{"formula": "Ta(CH3)2(NH)Cl2* + H* → Ta(CH3)(NH)Cl2* + CH4* on the N-terminated ε-TaN(10-11) surface", "xc": "RPBE//rev-vdW-DF2", "remark": "a lower path, on which other bonds change too, may exist; the barrier may be far too high, as the path may not begin at the reactant's lowest pose", "ETS − EIS, with the reactants adsorbed separately as the initial state [eV]": 2.00}